| crystal | space group | functional | result |
|---|---|---|---|
| CaHf2N2Se2 | R-3m | DFT-PBE | density 7.82 g/cm³; cohesive energy 6.00 eV/atom |
| Ca3AsCl3 | Pm-3m | DFT-r2SCAN | magnetic moment 0.0 μB per atom |